| Compound | Symmetry | Method | Remark | Enthalpy of mixing ΔH$_{mix}$ from the Cmcm end members Y$_3$BiO$_7$ and In$_3$BiO$_7$ [meV/atom] |
|---|---|---|---|---|
| YIn$_5$Bi$_2$O$_{14}$ | C2/m, no. 12 | r2SCAN | doubtful: the cell and its end members may not have kept one structure | -17.14 |
| Y2InBiO7 | Ama2 | SevenNet-0 (machine-learned potential) | doubtful: the cell and its end members may not have kept one structure | -12.24 |